First-principles data

When Al2Si2SO5 (Cm, No. 8) is calculated with AM05 (remark: doubtful: it includes the strain energy of another functional's geometry), the energy of mixing from AlSiO3 and AlSiS3 in the P-31m structure is 64.80 meV/atom.